Calculated properties

Formula  Symmetry  System  Theory  Result
triclinic Sr$_{2}$FeAlO$_{5}$  P1  -  r2SCAN+U  net magnetization 0.0 μ_B/atom
monoclinic NaBiS$_{2}$  C2/c  non-spin-polarized  DFT-PBE  heat of formation -0.7 eV/atom